Calculated properties

With r²SCAN+U, we obtain for Cu2Ta2O7 in P-1 (remark: without scattering by spins) a lattice thermal conductivity along a at 300 K by the Boltzmann equation in r2SCAN+U of 2.85 W/(m K), a lattice thermal conductivity along b at 300 K by the Boltzmann equation in r2SCAN+U of 1.80 W/(m K), a lattice thermal conductivity along c at 300 K by the Boltzmann equation in r2SCAN+U of 1.58 W/(m K), a lattice thermal conductivity in its best direction at 300 K by the Boltzmann equation in r2SCAN+U of 3.00 W/(m K) and a mean lattice thermal conductivity with one isotope of each element at 300 K by the Boltzmann equation in r2SCAN+U of 2.11 W/(m K). Calculations on Pb2ScSbO6 in C2/c with HSE06 hybrid DFT yield a calculated least direct gap of 3.88 eV and a calculated band gap with spin-orbit coupling of 3.57 eV. With r2SCAN meta-GGA, we obtain for the FePt$_{2}$ (103) surface in I4/mmm a surface energy of 1.84 J/m². With r²SCANh, we obtain for CsYO$_{2}$ in P6$_{3}$/mmc a formation energy of -2.89 eV per atom.